Simulation summary

formula & space group & case & theory & result \\
\hline
Cd$_{4}$Se$_{3}$S & P-43m, No. 215 & - & PBE+D4 & CBM effective mass 0.07 m0 \\
B$_{2}$NP & R3m, No. 160 & (11-20) surface plane, thickness t = 8.6 Å & PW91 & electron affinity (EA) 4.5 eV \\